Gd4O4SeS (space group C2/m) / MACE-MPA-0 (machine-learned potential) / Hill-averaged shear modulus G_H: 58.72 GPa / VRH Young's modulus: 149.6 GPa / highest Γ-point phonon frequency of the simulation cell: 462.0 cm^-1 / alloy formation enthalpy from the P-3m1 parent compounds Gd2O2S and Gd2O2Se: 3.892 meV atom⁻¹ / ν (Hill average): 0.274 / longitudinal wave velocity of the polycrystalline aggregate: 5.013 km s⁻¹
Ag3In2GaTe6 (space group C2) / SevenNet-0 (machine-learned potential) / Hill-averaged shear modulus G_H: 9.98 GPa / VRH Young's modulus: 27.35 GPa / highest Γ-point phonon frequency of the simulation cell: 174.9 cm^-1 / alloy formation enthalpy from the P-4m2 parent compounds AgGaTe2 and AgInTe2: 0.252 meV atom⁻¹ / ν (Hill average): 0.371 / longitudinal wave velocity of the polycrystalline aggregate: 2.933 km s⁻¹